Task: estimate the HSE06 result for FeSeS (Pmn21) (+2.4% biaxial strain in the (100) plane).
Answer: theoretical direct band gap 1.963 eV

Q: What does GFN1-xTB (tight binding) give for GeSi3 (Fmm2, #42) (uniaxially strained by -0.5% along [001])?
A: The energy relative to the unstrained structure is 0.134 meV atom⁻¹ and the longitudinal stress in uniaxial tension (+) or compression (−) is -0.359 GPa.

Q: What does PBE+D3(BJ) give for InS (indium(II) sulfide) (P-6m2, #187) (in the unit cell of InSe)?
A: The min. optical phonon freq. at Γ (imag. as negative) is 13.72 cm^-1.

Task: estimate the SevenNet-l3i5 (machine-learned potential) result for ScTaInC (P3m1) (P3m1 order with 33% unlike pairs).
Answer: incompressibility 126 GPa

Q: What does r²SCAN give for SnZn2GeO6 (R3, #146) (-0.75% equibiaxial strain in (0001)) (remark: doubtful: it includes the strain energy of another functional's geometry)?
A: The energy relative to the unstrained structure is -4.167 meV atom⁻¹.

In experiments on unstrained Ga2O3 (α (corundum), R-3c), the smallest direct gap is 5.3 eV.
Q: What does PBE give for α-gallium sesquioxide (+0.5% equibiaxial strain in (0001))?
A: The theoretical direct band gap is 2.506 eV.

Q: What does PBE+U give for FeHgCsF6 (Imma, #74)?
A: The net spin moment is 0.00 μB per atom.

Task: estimate the LDA result for Cd3Sb2 (Pn-3m, #224).
Answer: atomic volume 29.6 Å³ per atom

Task: estimate the PBE result for a two-dimensional crystal of Sb2Se2Te (biaxial strain ε∥ = +3%).
Answer: min. optical phonon freq. at Γ (imag. as negative) 36.75 cm^-1

Task: estimate the PBE+D3(BJ) result for PtSTe (R3m, #160).
Answer: atomic volume 20.4 Å³ per atom

Task: estimate the optB86b-vdW result for CoMn (Pm-3m, #221).
Answer: elastic tensor component C12 158.6 GPa, elastic tensor component C44 134.0 GPa, highest spin magnetic moment among all atomic sites 2.747 μB, Poisson's ratio (Voigt–Reuss–Hill average) 0.281, aggregate compressional wave velocity VP 6.510 km/s and speed of sound (shear waves, polycrystal) 3.592 km/s

Q: What does LDA give for Sn2SSe3 (P-3m1, #164) (ordered, space group P-3m1, 25% unlike pairs)?
A: The atomic volume is 23.8 Å³ per atom.